Simulation summary

Q: What does r²SCAN give for the (100) surface of MnAl (space group Pmma) (14.9 Å film)?
A: The density of states within about 0.2 eV of the Fermi level is 0.534 states/eV per atom, the spin polarisation near the Fermi level is -35.34 % and the largest spin moment on one atom is 3.799 μB.

Task: estimate the PBEsol result for a (110)-oriented film of Ti4IrCu (about 8 Å thick, with Li for the outermost Cu).
Answer: density of states within about 0.2 eV of the Fermi level 1.065 states/eV per atom, spin polarisation near the Fermi level 8.27 % and largest spin moment on one atom 0.565 μB

Task: estimate the vdW-DF-C09 result for a (11-20)-oriented film of TaNi2P2 (about 15 Å thick (on the ordered crystal's own axes), with Co for the outermost Ni).
Answer: density of states within about 0.2 eV of the Fermi level 0.739 states/eV per atom, spin polarisation near the Fermi level -9.98 % and largest spin moment on one atom 0.313 μB

Q: What does PBEsol give for the (11-20) surface of SrNiSi2 (space group R3m) (5.8 Å film)?
A: The density of states within about 0.2 eV of the Fermi level is 0.588 states/eV per atom.

Q: What does HSE03 give for VMo4 (space group C2/m, monoclinic)?
A: The density of states within about 0.2 eV of the Fermi level is 0.440 states/eV per atom.

Q: What does HISS give for the (010) surface of Ba2In2Bi2P (space group C2/m, monoclinic) (4.3 Å film)?
A: The density of states within about 0.2 eV of the Fermi level is 0.516 states/eV per atom.

Q: What does r2SCAN+SOC give for the (100) surface of Zr5Ru (space group C2/m, monoclinic) (10.2 Å film)?
A: The density of states within about 0.2 eV of the Fermi level is 1.266 states/eV per atom.

Task: estimate the PBEsol result for a (10-11)-oriented film of RuRh (about 9 Å thick ({20-21} on the underlying hexagonal axes), with Co for the outermost Rh).
Answer: density of states within about 0.2 eV of the Fermi level 1.316 states/eV per atom, spin polarisation near the Fermi level -16.84 % and largest spin moment on one atom 1.854 μB

Task: estimate the PBEsol result for the (100) surface of V5Si (space group Cmmm, orthorhombic) (6.1 Å film).
Answer: density of states within about 0.2 eV of the Fermi level 1.224 states/eV per atom

Q: What does r2SCAN+rVV10 give for the (100) surface of ScRh2Si2 (space group I4/mmm) (7.9 Å film)?
A: The density of states within about 0.2 eV of the Fermi level is 0.483 states/eV per atom.

Q: What does PBEsol give for Li2NiIn (space group F-43m, cubic)?
A: The density of states within about 0.2 eV of the Fermi level is 0.462 states/eV per atom and the mean Fermi velocity is 6.813 10⁵ m/s.

Task: estimate the HISS+SOC result for SrMgPdAg (space group R3m).
Answer: density of states within about 0.2 eV of the Fermi level 0.336 states/eV per atom and mean Fermi velocity 9.058 10⁵ m/s

Q: What does PBEsol give for LaPd2Ga (space group P63/mmc, hexagonal)?
A: The density of states within about 0.2 eV of the Fermi level is 0.515 states/eV per atom, the shear modulus (Hill average) is 34.33 GPa, the Young's modulus (Hill average) is 92.16 GPa, the elastic constant C11 is 165.9 GPa, the elastic constant C12 is 90.78 GPa and the elastic constant C13 is 66.52 GPa.

Task: estimate the PBEsol result for the (110) surface of GdCrO4 (space group I41/amd) (5.1 Å film).
Answer: density of states within about 0.2 eV of the Fermi level 0.561 states/eV per atom, spin polarisation near the Fermi level 99.83 % and largest spin moment on one atom 6.854 μB

Task: estimate the PBEsol result for the (10-10) surface of Mg3Y3PdCu2 (space group P-62m, hexagonal) (19.2 Å film).
Answer: density of states within about 0.2 eV of the Fermi level 0.949 states/eV per atom

Task: estimate the LDA result for the (110) surface of VRuGa (space group I4mm, tetragonal) (10.6 Å film).
Answer: density of states within about 0.2 eV of the Fermi level 0.780 states/eV per atom

Q: What does r2SCAN+SOC give for Ti3GaN (space group P4/mbm, tetragonal)?
A: The density of states within about 0.2 eV of the Fermi level is 0.702 states/eV per atom.

Q: What does PBEsol give for Nb5In2 (space group C2/m, monoclinic)?
A: The density of states within about 0.2 eV of the Fermi level is 0.896 states/eV per atom, the shear modulus (Hill average) is 56.46 GPa, the Young's modulus (Hill average) is 151.2 GPa, the Poisson's ratio (Hill average) is 0.339, the longitudinal speed of sound in a polycrystal is 5.106 km/s and the transverse speed of sound in a polycrystal is 2.518 km/s.

Q: What does r²SCAN give for a (10-10) film of Sr2Zn6Ga3 (about 13 Å thick (on the ordered crystal's own axes), with Tl for the outermost Ga)?
A: The density of states within about 0.2 eV of the Fermi level is 0.331 states/eV per atom.

Q: What does HSE06 give for a (11-20)-oriented film of LaScP2 (about 12 Å thick (on the ordered crystal's own axes))?
A: The density of states within about 0.2 eV of the Fermi level is 0.067 states/eV per atom.

Task: estimate the vdW-DF-cx result for the (100) surface of MgPtGa3 (space group I4mm, tetragonal) (7.6 Å film) (remark: doubtful).
Answer: density of states within about 0.2 eV of the Fermi level 0.377 states/eV per atom

Task: estimate the PBEsol result for a (111)-oriented film of titanium trialuminide (TiAl3) (about 9 Å thick).
Answer: density of states within about 0.2 eV of the Fermi level 0.424 states/eV per atom

Task: estimate the LDA result for a (100)-oriented film of HfTi2Al2 (about 7 Å thick (on the ordered crystal's own axes), with Ga for the outermost Al).
Answer: density of states within about 0.2 eV of the Fermi level 1.272 states/eV per atom

Task: estimate the PBEsol result for Rh2CuAl3 (space group P4/mmm).
Answer: density of states within about 0.2 eV of the Fermi level 0.232 states/eV per atom, shear modulus (Hill average) 95.46 GPa, Young's modulus (Hill average) 243.5 GPa, elastic constant C11 291.5 GPa, elastic constant C12 128.1 GPa and elastic constant C13 135.2 GPa